Within r2SCAN, Ru2NiAgAl2 in P4mm (at 5 GPa) is found to have a V/N of 13 Å^3/atom.